Simulation summary

We ran DD-PBE0 on HSE06 geometries on a W-for-Hf substitution neighboring a Zr-for-Hf substitution in monoclinic hafnium(IV) oxide (charge +1, spin 1/2, about C1 symmetry, nucleus: Zr with 7 O at 2.04 to 2.29 Å, part of the defect, 3.45 Å from the atom with the most spin) and found that its net spin on the atom (in its Voronoi cell) is 0.001 electrons.